Simulation summary

1. Ca2NiIr3Ge4 (space group No. 115): DFT (r2SCAN) average volume per atom 17.7 Å3/atom
2. V3Ni2Pd2As4 (space group Pm): DFT (r2SCAN) magnetic moment per atom 0.14 μB/atom
3. Ca2Pd2ZnAl (space group Ibam): DFT (r2SCAN) bulk modulus B 57 GPa
4. ordered Rb0.5K0.5C (space group No. 62): DFT (r2SCAN) b-axis hole mass mh,b 1.7 m_e, m*h,a 9.4 m_e, hole effective mass along the c axis 14 m_e
5. KCu4As2 (space group No. 166): DFT (r2SCAN) width of the energy range where the principal components of Re ε differ in sign 1.02 eV, mean imaginary dielectric constant ε₂ due to interband transitions at wavelengths of 800 to 2500 nm 6.1
6. CaFeSn2O6 (space group No. 137): r²SCAN+U shifted to the HSE06 gap computed E_onset − Eg 1.77 eV, photon energy at which the direct absorption coefficient reaches 10 μm⁻¹ 4.24 eV, coefficient of direct absorption for 589 nm light 0.078 per μm, theoretical maximum power conversion efficiency of a 0.5 μm thick solar cell from direct absorption 3.6 %
7. NaLiMnCl6 (space group P312): hybrid DFT (HSE06) computed E_gap 2.11 eV
8. Y4BSeS2 (space group No. 119): DFT (r2SCAN) principal component of the electric field gradient at the boron site -0.50 ×10²¹ V/m², quadrupole asymmetry parameter for boron 0.00, size of the B NMR quadrupolar coupling CQ 0.490 MHz, highest nuclear quadrupole resonance frequency of boron 0.245 MHz, principal component of the electric field gradient at the selenium site -0.91 ×10²¹ V/m², quadrupole asymmetry parameter for selenium 0.00
9. Ca2Au3InGe4 (space group No. 115): DFT (r2SCAN) shortest Au–Ge bond length 2.47 Å, shortest In–Ge bond length 2.73 Å, shortest Ca–Au bond length 3.27 Å
10. Cs2Bi2SnS6 (space group No. 12): r²SCAN+rVV10 computed minimum direct band gap 1.86 eV, computed fundamental gap including spin–orbit effects 1.38 eV
11. CaMgS2 (space group Cmcm): DFT (r2SCAN) ⟨q_Bader⟩(Ca) 1.51 e, ⟨q_Bader⟩(Mg) 1.70 e, ⟨q_Bader⟩(S) -1.60 e
12. Ti2GaN (space group No. 160): DFT (r2SCAN) principal component of the electric field gradient at the gallium site -14.2 ×10²¹ V/m², quadrupole asymmetry parameter for gallium 0.00, size of the Ga NMR quadrupolar coupling CQ 58.7 MHz, highest nuclear quadrupole resonance frequency of gallium 29.3 MHz, principal component of the electric field gradient at the nitrogen site 0.21 ×10²¹ V/m², quadrupole asymmetry parameter for nitrogen 0.00
13. La6In2CO (space group No. 225): DFT (r2SCAN) 5p orbital population per In atom (occupied states) 2.3, indium 5p band centre (filled states only, Fermi level at zero) -1.09 eV, 2p orbital population per C atom (occupied states) 3.0, carbon 2p band centre (filled states only, Fermi level at zero) -1.83 eV, 2p orbital population per O atom (occupied states) 4.8, oxygen 2p band centre (filled states only, Fermi level at zero) -4.99 eV
14. Sc3Zr2Ag (space group No. 123): DFT (r2SCAN) plasma frequency ωp 3.28 eV, rms electron group velocity at EF 2.92 ×10⁵ m/s, product of electrical resistivity ρ and carrier mean free path λ 14.7 ×10⁻¹⁶ Ω m², plasma frequency along the direction where it is lowest 2.65 eV, max. plasma freq. 3.55 eV, ρλ product along the best axis 12.8 ×10⁻¹⁶ Ω m²
15. SrRhAg (space group No. 74): DFT (r2SCAN) width of the energy range where the principal components of Re ε differ in sign 0.00 eV, mean imaginary dielectric constant ε₂ due to interband transitions at wavelengths of 800 to 2500 nm 31
16. Y2Pd5Ge3 (space group No. 36): DFT (r2SCAN) ⟨q_Bader⟩(Y) 1.75 e, ⟨q_Bader⟩(Pd) -0.64 e, ⟨q_Bader⟩(Ge) -0.10 e
17. ScTe (space group P63/mmc): DFT (r2SCAN) orbital-resolved DOS at EF for Sc 3d (eV⁻¹ per Sc atom) 1.05, orbital-resolved DOS at EF for Te 5s (eV⁻¹ per Te atom) 0.004, orbital-resolved DOS at EF for Te 5p (eV⁻¹ per Te atom) 0.038
18. LaMg11In (space group No. 12): DFT (r2SCAN) imaginary part of the interband dielectric function at 3 eV 8.1, imaginary part of the interband dielectric function at 5 eV 1.6
19. Ba2GaTiSe5 (space group No. 36): r²SCAN+rVV10 computed minimum direct band gap 0.80 eV
20. LiTlNpS3 (space group No. 63): hybrid DFT (HSE06) computed minimum direct band gap 2.08 eV
21. K4Hf5O12 (space group No. 164): r²SCAN shifted to the HSE06 gap RI (long-wavelength limit) 1.89, clamped-ion dielectric permittivity ε(∞) 3.57, real part of the complex refractive index at 589 nm 1.92, birefringence in the long-wavelength limit 0.004, Δn(589 nm) 0.005, Abbe number Vd 43
22. Sc11Zn4Al9 (space group Cmmm): DFT (r2SCAN) shortest Sc–Zn bond length 2.71 Å, shortest Zn–Al bond length 2.74 Å, shortest Sc–Al bond length 2.94 Å
23. Cu4O(PO4)2 (space group No. 62): r²SCAN shifted to the HSE06 gap RI (long-wavelength limit) 1.86, clamped-ion dielectric permittivity ε(∞) 3.47, real part of the complex refractive index at 589 nm 1.92, birefringence in the long-wavelength limit 0.154, Δn(589 nm) 0.171, Abbe number Vd 18
24. Sr2Au15Sn2 (space group No. 166): DFT (r2SCAN) average volume per atom 20.6 Å3/atom